non-crystalline In-Ga oxide of metal composition In:Ga = 3:1, O atom (bonded to 3 In; 3.67 Å from the defect) at an O vacancy (charge +2; the missing O was bonded to 3 In and 1 Ga; nearest metals Ga at 2.0 Å, In at 2.3 Å, In at 2.7 Å, In at 2.8 Å and In at 3.1 Å); r2SCAN (remark: not checked against measurements; a learned potential made the glass; without the cell's charged background, about 0.2 eV higher per unit of positive charge; with the core hole its sign may differ); initial-state O 1s binding energy relative to the average for oxygen in the defect-free film 0.11 eV; initial-state chemical shift of the O 1s XPS binding energy from the same atom's defect-free value 0.03 eV
a-In–Ga–Zn–O with cation ratio In:Ga:Zn = 1:4:1, O atom (bonded to 2 Ga and 1 Zn; 3.32 Å from the defect) at an O vacancy (charge 0; the missing O was bonded to 2 Ga and 1 Zn; nearest metals Ga at 1.5 Å, Ga at 1.6 Å, Zn at 2.7 Å, Ga at 3.0 Å and Ga at 3.5 Å); r2SCAN (remark: not checked against measurements; a learned potential made the glass; with the core hole its sign may differ); initial-state O 1s binding energy relative to the average for oxygen in the defect-free film 0.65 eV; initial-state chemical shift of the O 1s XPS binding energy from the same atom's defect-free value 0.35 eV
a-In–Ga–Zn–O with cation ratio In:Ga:Zn = 2:1:3, O atom (bonded to 2 In and 1 Zn; to 2 In and 2 Zn without the defect; 2.03 Å from the defect) at interstitial H (charge +1; as a hydroxyl; nearest metals Zn at 2.2 Å, Zn at 2.4 Å, Zn at 2.4 Å, Zn at 2.5 Å and Zn at 3.2 Å); r2SCAN (remark: not checked against measurements; a learned potential made the glass; includes a lasting rearrangement of the glass; without the cell's charged background, about 0.2 eV higher per unit of positive charge; with the core hole its sign may differ); initial-state O 1s binding energy relative to the average for oxygen in the defect-free film -0.34 eV; initial-state chemical shift of the O 1s XPS binding energy from the same atom's defect-free value -0.18 eV
non-crystalline In-Ga oxide of metal composition In:Ga = 1:5, O atom (bonded to 2 In and 1 Ga; 3.80 Å from the defect) at an O vacancy with one H 4.1 Å away (charge +1; as H on metal; the missing O was bonded to 3 Ga; the metals nearest to the vacant site are Ga at 2.2 Å, Ga at 2.6 Å, Ga at 2.9 Å, Ga at 3.1 Å and Ga at 3.1 Å); r2SCAN (remark: not checked against measurements; a learned potential made the glass; without the cell's charged background, about 0.2 eV higher per unit of positive charge; with the core hole its sign may differ); initial-state O 1s binding energy relative to the average for oxygen in the defect-free film -0.12 eV; initial-state chemical shift of the O 1s XPS binding energy from the same atom's defect-free value -0.11 eV
a-In–Ga–Zn–O with cation ratio In:Ga:Zn = 2:3:1, O atom (bonded to 2 In and 2 Ga; to 3 In and 1 Ga without the defect; 2.98 Å from the defect) at an O vacancy with one H 2.9 Å away (charge -1; as H on metal; the missing O was bonded to 2 In and 2 Ga; the metals nearest to the vacant site are Zn at 0.9 Å, In at 2.2 Å, In at 2.4 Å, Ga at 2.6 Å and Zn at 3.4 Å); r2SCAN (remark: not checked against measurements; a learned potential made the glass; metals trap two of the electrons, and in HSE06 such forms are almost never as stable as charge +1; without the cell's charged background, about 0.2 eV higher per unit of positive charge; with the core hole its sign may differ); initial-state O 1s binding energy relative to the average for oxygen in the defect-free film 0.05 eV; initial-state chemical shift of the O 1s XPS binding energy from the same atom's defect-free value -0.22 eV
amorphous Ga-Zn oxide (Ga:Zn = 5:1), O atom (bonded to 1 Ga and 2 Zn; 3.95 Å from the defect) at an O vacancy holding two H (charge 0; as two H on metals; the missing O was bonded to 3 Ga; nearest metals Ga at 1.7 Å, Ga at 1.9 Å, Ga at 2.3 Å, Ga at 3.3 Å and Ga at 3.4 Å); r2SCAN (remark: not checked against measurements; a learned potential made the glass; with the core hole its sign may differ); initial-state O 1s binding energy relative to the average for oxygen in the defect-free film -0.88 eV; initial-state chemical shift of the O 1s XPS binding energy from the same atom's defect-free value 0.02 eV
non-crystalline In-Zn oxide of metal composition In:Zn = 5:1, O atom (bonded to 4 In; 3.11 Å from the defect) at an O vacancy holding one H (charge -1; as H on metal; the missing O was bonded to 3 In; nearest metals In at 1.8 Å, In at 2.1 Å, In at 2.4 Å, In at 3.4 Å and In at 3.6 Å); r2SCAN (remark: not checked against measurements; a learned potential made the glass; it may ionize in a larger cell; metals trap two of the electrons, and in HSE06 such forms are almost never as stable as charge +1; without the cell's charged background, about 0.2 eV higher per unit of positive charge; with the core hole its sign may differ); initial-state O 1s binding energy relative to the average for oxygen in the defect-free film 0.46 eV; initial-state chemical shift of the O 1s XPS binding energy from the same atom's defect-free value 0.07 eV
a-In–Ga–Zn–O with cation ratio In:Ga:Zn = 10:1:1, O atom (bonded to 2 In and 1 Zn; 3.24 Å from the defect) at an O vacancy holding one H (charge -1; as H on metal; the missing O was bonded to 4 In; nearest metals In at 2.0 Å, In at 2.0 Å, In at 2.5 Å, In at 2.5 Å and Zn at 3.4 Å); r2SCAN (remark: not checked against measurements; a learned potential made the glass; it may ionize in a larger cell; metals trap two of the electrons, and in HSE06 such forms are almost never as stable as charge +1; without the cell's charged background, about 0.2 eV higher per unit of positive charge; with the core hole its sign may differ); initial-state O 1s binding energy relative to the average for oxygen in the defect-free film -0.46 eV; initial-state chemical shift of the O 1s XPS binding energy from the same atom's defect-free value 0.01 eV
a-In–Ga–Zn–O with cation ratio In:Ga:Zn = 5:1:6, O atom (bonded to 2 In and 2 Zn; 3.53 Å from the defect) at interstitial H (charge +1; as a hydroxyl; nearest metals Zn at 2.4 Å, Ga at 2.6 Å, Zn at 2.6 Å, Zn at 2.7 Å and In at 2.8 Å); r2SCAN (remark: not checked against measurements; a learned potential made the glass; without the cell's charged background, about 0.2 eV higher per unit of positive charge; with the core hole its sign may differ); initial-state O 1s binding energy relative to the average for oxygen in the defect-free film 0.15 eV; initial-state chemical shift of the O 1s XPS binding energy from the same atom's defect-free value 0.30 eV
amorphous InGaZnO$_4$ generated with a cooling rate of 3 K/ps, O atom (bonded to 1 In, 1 Ga and 1 Zn; 3.91 Å from the defect) at an O vacancy holding one H (charge -1; as H on metal; the missing O was bonded to 2 Ga and 2 Zn; nearest metals Ga at 1.6 Å, Zn at 1.7 Å, Zn at 2.0 Å, Ga at 2.5 Å and Zn at 3.4 Å); r2SCAN (remark: not checked against measurements; a learned potential made the glass; it may ionize in a larger cell; metals trap two of the electrons, and in HSE06 such forms are almost never as stable as charge +1; without the cell's charged background, about 0.2 eV higher per unit of positive charge; with the core hole its sign may differ); initial-state O 1s binding energy relative to the average for oxygen in the defect-free film -0.39 eV; initial-state chemical shift of the O 1s XPS binding energy from the same atom's defect-free value -0.14 eV
amorphous In-Ga-Zn oxide (In:Ga:Zn = 1:2:1), O atom (bonded to 2 In and 2 Zn; 2.99 Å from the defect) at an O vacancy holding one H (charge +1; as H on metal; the missing O was bonded to 2 Ga and 1 Zn; nearest metals Ga at 1.7 Å, Zn at 2.2 Å, Ga at 2.9 Å, Ga at 3.0 Å and Zn at 3.3 Å); r2SCAN (remark: not checked against measurements; a learned potential made the glass; includes a lasting rearrangement of the glass; without the cell's charged background, about 0.2 eV higher per unit of positive charge; with the core hole its sign may differ); initial-state O 1s binding energy relative to the average for oxygen in the defect-free film -0.02 eV; initial-state chemical shift of the O 1s XPS binding energy from the same atom's defect-free value 0.18 eV
non-crystalline In-Zn oxide of metal composition In:Zn = 1:3, O atom (bonded to 1 In and 3 Zn; 3.07 Å from the defect) at an O vacancy (charge 0; the missing O was bonded to 2 In and 1 Zn; nearest metals Zn at 1.2 Å, In at 1.9 Å, In at 2.1 Å, Zn at 3.2 Å and Zn at 3.4 Å); r2SCAN (remark: not checked against measurements; a learned potential made the glass; with the core hole its sign may differ); initial-state O 1s binding energy relative to the average for oxygen in the defect-free film 0.07 eV; initial-state chemical shift of the O 1s XPS binding energy from the same atom's defect-free value 0.01 eV
non-crystalline In-Zn oxide of metal composition In:Zn = 1:1, O atom (bonded to 2 In and 2 Zn; 2.86 Å from the defect) at interstitial H (charge -1; as a hydroxyl; nearest metals Zn at 2.4 Å, Zn at 2.5 Å, Zn at 2.8 Å, Zn at 2.8 Å and Zn at 2.8 Å); r2SCAN (remark: not checked against measurements; a learned potential made the glass; it may ionize in a larger cell; metals trap two of the electrons, and in HSE06 such forms are almost never as stable as charge +1; without the cell's charged background, about 0.2 eV higher per unit of positive charge; with the core hole its sign may differ); initial-state O 1s binding energy relative to the average for oxygen in the defect-free film 0.10 eV; initial-state chemical shift of the O 1s XPS binding energy from the same atom's defect-free value -0.03 eV
non-crystalline Ga-Zn oxide of metal composition Ga:Zn = 1:1, O atom (bonded to 2 Ga and 1 Zn; 3.57 Å from the defect) at an O vacancy (charge 0; the missing O was bonded to 1 Ga and 2 Zn; nearest metals Zn at 1.4 Å, Ga at 1.7 Å, Zn at 1.9 Å, Ga at 3.1 Å and Ga at 3.4 Å); r2SCAN (remark: not checked against measurements; a learned potential made the glass; with the core hole its sign may differ); initial-state O 1s binding energy relative to the average for oxygen in the defect-free film 0.36 eV; initial-state chemical shift of the O 1s XPS binding energy from the same atom's defect-free value -0.07 eV
a-In–Ga–Zn–O with cation ratio In:Ga:Zn = 1:3:2, O atom (bonded to 1 Ga and 2 Zn; 3.18 Å from the defect) at an O vacancy with one H 3.8 Å away (charge -1; as H on metal; the missing O was bonded to 3 Ga; the metals nearest to the vacant site are Ga at 1.4 Å, In at 2.1 Å, Zn at 2.4 Å, Ga at 3.3 Å and Ga at 3.4 Å); r2SCAN (remark: not checked against measurements; a learned potential made the glass; metals trap two of the electrons, and in HSE06 such forms are almost never as stable as charge +1; without the cell's charged background, about 0.2 eV higher per unit of positive charge; with the core hole its sign may differ); initial-state O 1s binding energy relative to the average for oxygen in the defect-free film -0.09 eV; initial-state chemical shift of the O 1s XPS binding energy from the same atom's defect-free value 0.14 eV
non-crystalline Ga-Zn oxide of metal composition Ga:Zn = 1:5, O atom (neighbours Zn at 1.89 Å (which has 4 O), Ga at 1.90 Å (5 O), Zn at 1.94 Å (4 O); 3.5 Å from the defect) at an O vacancy (charge 0; the missing O was bonded to 1 Ga and 3 Zn; nearest metals Zn at 1.6 Å, Ga at 1.6 Å, Zn at 2.4 Å, Zn at 2.4 Å and Ga at 3.2 Å); r2SCAN (remark: not checked against measurements; a learned potential made the glass; with the core hole its sign may differ); initial-state O 1s binding energy relative to the average for oxygen in the defect-free film -0.51 eV; initial-state chemical shift of the O 1s XPS binding energy from the same atom's defect-free value -0.43 eV
amorphous In-Ga-Zn oxide (In:Ga:Zn = 1:3:6), O atom (bonded to 2 Ga and 1 Zn; 2.65 Å from the defect) at an O vacancy holding two H (charge 0; as two H on metals; the missing O was bonded to 2 Ga and 1 Zn; nearest metals Ga at 1.8 Å, Ga at 1.9 Å, Zn at 2.5 Å, Ga at 2.6 Å and Zn at 3.2 Å); r2SCAN (remark: not checked against measurements; a learned potential made the glass; with the core hole its sign may differ); initial-state O 1s binding energy relative to the average for oxygen in the defect-free film 0.64 eV; initial-state chemical shift of the O 1s XPS binding energy from the same atom's defect-free value 0.25 eV
a-In–Ga–Zn–O with cation ratio In:Ga:Zn = 2:1:1, O atom (bonded to 1 In, 2 Ga and 1 Zn; 3.08 Å from the defect) at interstitial H (charge +1; as a hydroxyl; nearest metals Ga at 2.3 Å, In at 2.6 Å, In at 2.8 Å, Ga at 3.1 Å and In at 3.2 Å); r2SCAN (remark: not checked against measurements; a learned potential made the glass; includes a lasting rearrangement of the glass; without the cell's charged background, about 0.2 eV higher per unit of positive charge; with the core hole its sign may differ); initial-state O 1s binding energy relative to the average for oxygen in the defect-free film 0.82 eV; initial-state chemical shift of the O 1s XPS binding energy from the same atom's defect-free value -0.10 eV
amorphous Ga-Zn oxide (Ga:Zn = 2:1), O atom (neighbours Ga at 1.92 Å (which has 4 O), Zn at 1.94 Å (4 O), Zn at 2.00 Å (4 O), Zn at 2.16 Å (4 O)), defect-free, quenched sample 4; r2SCAN (remark: not checked against measurements; a learned potential made the glass); initial-state O 1s binding energy relative to the average for oxygen in the defect-free film 0.38 eV
In$_2$O$_3$ in the amorphous state, O atom (bonded to 4 In; 3.48 Å from the defect) at interstitial H (charge -1; as a hydroxyl; nearest metals In at 2.4 Å, In at 2.6 Å, In at 2.6 Å, In at 2.9 Å and In at 2.9 Å); r2SCAN (remark: not checked against measurements; a learned potential made the glass; it may ionize in a larger cell; metals trap two of the electrons, and in HSE06 such forms are almost never as stable as charge +1; includes a lasting rearrangement of the glass; without the cell's charged background, about 0.2 eV higher per unit of positive charge; with the core hole its sign may differ); initial-state O 1s binding energy relative to the average for oxygen in the defect-free film 0.45 eV; initial-state chemical shift of the O 1s XPS binding energy from the same atom's defect-free value 0.00 eV
a-In–Ga–Zn–O with cation ratio In:Ga:Zn = 4:1:1, O atom (bonded to 3 In and 1 Zn; 2.68 Å from the defect) at an O vacancy holding one H (charge -1; as H on metal; the missing O was bonded to 3 In; nearest metals In at 2.0 Å, In at 2.1 Å, In at 2.3 Å, In at 3.1 Å and In at 3.3 Å); r2SCAN (remark: not checked against measurements; a learned potential made the glass; metals trap two of the electrons, and in HSE06 such forms are almost never as stable as charge +1; includes a lasting rearrangement of the glass; without the cell's charged background, about 0.2 eV higher per unit of positive charge; with the core hole its sign may differ); initial-state O 1s binding energy relative to the average for oxygen in the defect-free film 0.24 eV; initial-state chemical shift of the O 1s XPS binding energy from the same atom's defect-free value -0.38 eV
Ga$_2$O$_3$ in the amorphous state, O atom (bonded to 3 Ga; 2.62 Å from the defect) at an O vacancy holding one H (charge +1; as H on metal; the missing O was bonded to 3 Ga; nearest metals Ga at 1.9 Å, Ga at 2.1 Å, Ga at 2.1 Å, Ga at 3.0 Å and Ga at 3.2 Å); r2SCAN (remark: not checked against measurements; a learned potential made the glass; without the cell's charged background, about 0.2 eV higher per unit of positive charge; with the core hole its sign may differ); initial-state O 1s binding energy relative to the average for oxygen in the defect-free film 0.05 eV; initial-state chemical shift of the O 1s XPS binding energy from the same atom's defect-free value 0.11 eV
a-In–Ga–Zn–O with cation ratio In:Ga:Zn = 1:1:4, O atom (bonded to 1 In and 3 Zn; 3.87 Å from the defect) at interstitial H (charge -1; as a hydroxyl; nearest metals Zn at 2.5 Å, In at 2.6 Å, Zn at 2.9 Å, In at 2.9 Å and Zn at 3.4 Å); r2SCAN (remark: not checked against measurements; a learned potential made the glass; metals trap two of the electrons, and in HSE06 such forms are almost never as stable as charge +1; includes a lasting rearrangement of the glass; without the cell's charged background, about 0.2 eV higher per unit of positive charge; with the core hole its sign may differ); initial-state O 1s binding energy relative to the average for oxygen in the defect-free film -0.03 eV; initial-state chemical shift of the O 1s XPS binding energy from the same atom's defect-free value -0.23 eV
non-crystalline In-Zn oxide of metal composition In:Zn = 1:2, O atom (bonded to 2 In and 2 Zn; 3.81 Å from the defect) at interstitial H (charge -1; as H on metal; nearest metals Zn at 1.6 Å, In at 1.9 Å, Zn at 2.1 Å, Zn at 2.6 Å and Zn at 3.2 Å); r2SCAN (remark: not checked against measurements; a learned potential made the glass; usually not the lowest form at this charge; without the cell's charged background, about 0.2 eV higher per unit of positive charge; with the core hole its sign may differ); initial-state O 1s binding energy relative to the average for oxygen in the defect-free film -0.44 eV; initial-state chemical shift of the O 1s XPS binding energy from the same atom's defect-free value -0.14 eV
amorphous In-Zn oxide (In:Zn = 1:5), O atom (bonded to 1 In and 3 Zn; 3.69 Å from the defect) at interstitial H (charge -1; as a hydroxyl; nearest metals Zn at 2.4 Å, Zn at 2.4 Å, Zn at 2.7 Å, Zn at 2.7 Å and Zn at 3.0 Å); r2SCAN (remark: not checked against measurements; a learned potential made the glass; it may ionize in a larger cell; metals trap two of the electrons, and in HSE06 such forms are almost never as stable as charge +1; includes a lasting rearrangement of the glass; without the cell's charged background, about 0.2 eV higher per unit of positive charge; with the core hole its sign may differ); initial-state O 1s binding energy relative to the average for oxygen in the defect-free film -0.17 eV; initial-state chemical shift of the O 1s XPS binding energy from the same atom's defect-free value -0.30 eV
a-In–Ga–Zn–O with cation ratio In:Ga:Zn = 3:1:1, O atom (bonded to 3 In; to 4 In without the defect; 1.58 Å from the defect) at interstitial H (charge -1; as a hydroxyl; nearest metals In at 2.3 Å, Zn at 2.3 Å, Zn at 2.6 Å, In at 2.7 Å and In at 2.8 Å); r2SCAN (remark: not checked against measurements; a learned potential made the glass; it may ionize in a larger cell; metals trap two of the electrons, and in HSE06 such forms are almost never as stable as charge +1; without the cell's charged background, about 0.2 eV higher per unit of positive charge; with the core hole its sign may differ); initial-state O 1s binding energy relative to the average for oxygen in the defect-free film 0.01 eV; initial-state chemical shift of the O 1s XPS binding energy from the same atom's defect-free value -0.35 eV
a-In–Ga–Zn–O with cation ratio In:Ga:Zn = 3:2:1, O atom (neighbours In at 2.06 Å (which has 6 O), In at 2.13 Å (5 O), Zn at 2.14 Å (5 O), In at 2.37 Å (4 O); 3.51 Å from the defect) at an O vacancy holding one H (charge -1; as H on metal; the missing O was bonded to 2 In, 1 Ga and 1 Zn; nearest metals Ga at 1.6 Å, In at 2.1 Å, In at 2.2 Å, Zn at 2.9 Å and Zn at 3.0 Å); r2SCAN (remark: not checked against measurements; a learned potential made the glass; it may ionize in a larger cell; metals trap two of the electrons, and in HSE06 such forms are almost never as stable as charge +1; without the cell's charged background, about 0.2 eV higher per unit of positive charge; with the core hole its sign may differ); initial-state O 1s binding energy relative to the average for oxygen in the defect-free film -0.45 eV; initial-state chemical shift of the O 1s XPS binding energy from the same atom's defect-free value -0.52 eV
amorphous In-Ga-Zn oxide (In:Ga:Zn = 1:1:2), O atom (bonded to 2 Ga and 1 Zn; 3.16 Å from the defect) at an O vacancy (charge 0; the missing O was bonded to 2 Ga and 1 Zn; nearest metals Zn at 1.5 Å, Ga at 1.8 Å, Ga at 2.1 Å, Zn at 3.1 Å and Zn at 3.3 Å); r2SCAN (remark: not checked against measurements; a learned potential made the glass; includes a lasting rearrangement of the glass; with the core hole its sign may differ); initial-state O 1s binding energy relative to the average for oxygen in the defect-free film 0.04 eV; initial-state chemical shift of the O 1s XPS binding energy from the same atom's defect-free value -0.18 eV